Relaxed structures from a DFT study of the gas-phase protolysis Rh(CH2CHCHCH2)Cp + CH3CH2OH → Rh(CH2CHCHCH2)(CH3CH2O) + CpH

They can include metastable forms and fragments. Learned potentials proposed many of the starting structures.

A free molecule (6 C, 11 H, 1 O and 1 Rh atoms, singlet), relaxed in ωB97X-D3(BJ):
19
pbc="F F F"
Rh 0.009 0.141 1.049
C -1.546 -1.105 0.586
H -1.358 -1.588 -0.38
H -2.561 -0.703 0.685
C -0.924 -1.594 1.787
H -1.444 -1.594 2.75
C 0.476 -1.783 1.756
H 1.019 -1.929 2.695
C 1.153 -1.471 0.526
H 2.242 -1.354 0.578
H 0.802 -1.88 -0.429
C 0.229 1.33 -2.023
H 0.284 1.783 -3.027
H 1.061 0.614 -1.917
H -0.715 0.768 -1.944
C 0.305 2.397 -0.94
H 1.246 2.97 -1.045
H -0.522 3.122 -1.072
O 0.243 1.877 0.364

The products' complex (11 C, 17 H, 1 O and 1 Rh atoms, singlet), relaxed in ωB97X-D3(BJ):
30
pbc="F F F"
Rh 0.051 -0.225 -0.147
C 0.559 -2.046 -1.179
H 1.171 -2.003 -2.084
H -0.382 -2.595 -1.287
C 1.217 -1.963 0.069
H 2.304 -1.857 0.134
C 0.433 -1.75 1.253
H 0.933 -1.51 2.195
C -0.964 -1.606 1.103
H -1.534 -2.243 0.42
H -1.525 -1.244 1.967
C -0.709 1.566 1.028
H -1.317 2.003 0.234
C 0.678 1.576 1.061
H 1.309 2.034 0.298
C 1.136 1.334 2.479
H 1.874 0.522 2.586
C -0.154 1.096 3.223
H -0.206 0.833 4.282
C -1.199 1.257 2.391
H -2.254 1.166 2.657
C -1.033 0.12 -3.484
H -1.859 0.835 -3.34
H -0.959 -0.115 -4.56
H -1.287 -0.807 -2.943
C 0.27 0.706 -2.95
H 1.098 -0.01 -3.133
H 0.518 1.618 -3.529
O 0.196 1.059 -1.597
H 1.634 2.249 2.852
